Computed values

Crystal  Case  Theory  Remark  Intensity-weighted band centre (harmonic) [cm^-1]  Harmonic wavenumber after deuteration (H → D) [cm^-1]
α-cristobalite SiO2(101) with 4.9 single silanols per nm²  band of the umbrella of CH3 bonded to N (mixed with the antisymmetric deformation of CH3 bonded to N; 6 modes per cell) at the reacting site after the step Hf-O-H* + Hf(NMe2)4 → Hf-O-Hf(NMe2)3* + HNMe2 (earlier: HfCl4 binds at O-H and loses Cl as HCl, then H2O replaces the grafted group's Cl with OH, releasing HCl (three times)), 1.6 nm² cell  r²SCAN+rVV10  such values missed their lab check in r2SCAN+rVV10; the product may have lower forms  1446  1100